Simulation summary

AlN(0001), with three F for every four top Al atoms, surface Al atom (bonded to F and 3 N; 1.7 Å below the adsorbate-free surface's top heavy atom) beside intact adsorbed AlMe2Cl, coverage 1.00 per nm² by HSE06 ΔSCF on r2SCAN+rVV10 geometries (remark: its lab check passed, but had no case like this; the slab has an unscreened polarization field; the slab's own field lowers the top's lines by roughly 0.55 eV against the substrate's; its calibration, in a metal, may not carry over; at best metastable, as a reacted form is lower; a bond of the surface opens) -> Al 2p3/2 binding energy (referenced to the vacuum level of the adsorbate-free surface, calibrated to one measured line) 79.83 eV
bare Al(111) slab, surface Al atom (bonded to 6 Al, and to 2 Co of the adsorbate; 0.7 Å above the adsorbate-free surface's top heavy atom) beside the adsorbed product of the step CCTBA → CO* + C11H10Co2O5* (CCTBA dissociates at its Co-C bond), 0.91 nm⁻² coverage by PBEsol ΔSCF on r2SCAN+rVV10 geometries (remark: its lab check passed, but had no case like this; the product may have lower forms) -> BE(Al 2p3/2) relative to the Fermi edge with single-line experimental calibration 73.00 eV, Al 2p3/2 CLS relative to the substrate component 0.35 eV
clean a-Al2O3 slab, surface Al atom (bonded to 3 O, and to N of the adsorbate; 0.2 Å below the adsorbate-free surface's top heavy atom) beside intact adsorbed HNMe2, 0.90 nm⁻² coverage by r2SCAN ΔSCF on r2SCAN+rVV10 geometries (remark: one small patch, and a learned potential made the glass; its calibration, in a metal, may not carry over) -> Al 2p3/2 binding energy (referenced to the vacuum level of the adsorbate-free surface, calibrated to one measured line) 79.14 eV
clean (101) face of TiO2 in the anatase structure, Al atom (bonded to 3 C, and to O of the surface) of intact adsorbed AlEt3, 0.86 nm⁻² coverage by HSE06 ΔSCF on r2SCAN+rVV10 geometries (remark: its lab check passed, but had no case like this; its calibration, in a metal, may not carry over; at best metastable, as a reacted form is lower) -> Al 2p3/2 binding energy (referenced to the vacuum level of the adsorbate-free surface, calibrated to one measured line) 77.50 eV
bare Cu(111) slab, Al atom (bonded to 3 H and N, and to 3 Cu of the surface) of intact adsorbed AlH3(NMe3), 1.14 nm⁻² coverage by PBEsol ΔSCF on r2SCAN+rVV10 geometries (remark: its lab check passed, but had no case like this; its calibration, in a metal, may not carry over; at best metastable, as a reacted form is lower) -> BE(Al 2p3/2) relative to the Fermi edge with single-line experimental calibration 73.21 eV